First-principles data

Al2HF5 [C2, monoclinic] by r2SCAN => average distance d_avg from H to the 2 nearest atoms 1.706 Å, average distance d_avg from F to the 2 nearest atoms 1.803 Å
SrMgZn2H7F [Amm2] by HSE06 => average distance d_avg from H to the 2 nearest atoms 1.890 Å